Computed values

Task: estimate the r²SCAN+rVV10 result for NaGeB3 [Amm2].
Answer: magnetic moment per atom 0.0 Bohr magnetons per atom

Task: estimate the DFT-r2SCAN result for Ba5Cu2Cr2O7Te2 [I4/mmm, tetragonal].
Answer: magnetic moment per atom 0.0 Bohr magnetons per atom

Q: What does DFT-r2SCAN give for Dy2Ni2Sn [Immm] (remark: 4f moments left out)?
A: The magnetic moment per atom is 0.0 Bohr magnetons per atom.

Task: estimate the DFT-r2SCAN result for the thorium ruthenium antimonide Th6RuSb2 [P-62m, hexagonal].
Answer: magnetic moment per atom 0.0 Bohr magnetons per atom